* Mn2Co3Al (space group P-3m1): PBEsol energy of formation -0.23 eV/atom
* tetragonal Co3MnNi2Pt2 (space group P-4m2), under 8 GPa: PBEsol net moment 1.24 μB/atom
* tetragonal Ta3V4 (space group I4/mmm): r2SCAN density of states within about 0.2 eV of the Fermi level 1.558 states/eV per atom
* orthorhombic MgO3Sn2 (space group Pmn21), +2% (001) biaxial strain: BLYP (remark: doubtful) mean electron mass 0.48 m_e
* cubic CaSe3Si (space group Pm-3m): HISS (remark: without LO-TO splitting) top optical phonon 181 cm-1
* Li2MoTe4 (space group I-42m): LMBJ (remark: doubtful: the gap is so narrow that the bands may be inverted) mean electron mass 0.41 m_e
* hexagonal Fe3Mo (space group P63/mmc): PET-OMat-S (machine-learned potential) volume 11.7 Å³/atom
* tetragonal Rh8V (space group I4/mmm), under 6 GPa: HISS volume 13.0 Å³/atom
* tetragonal C2Ca (space group I4/mmm), +3% (001) biaxial strain: AM05 mean electron mass 0.46 m_e
* tetragonal Gd2InNi2 (space group P4/mbm): PBEsol density of states within about 0.2 eV of the Fermi level 0.739 states/eV per atom, spin polarisation near the Fermi level -4.01 %, largest spin moment on one atom 6.973 μB
* tetragonal AgAuBaGe2 (space group I-4m2): HSE06 (remark: doubtful: it includes the strain energy of another functional's geometry) energy of formation -0.42 eV/atom
* MnPb3O8 (space group R-3m): BEEF-vdW (remark: doubtful: it relaxed to a cell whose proportions differ from the given one's by over 8%) net moment 0.25 μB/atom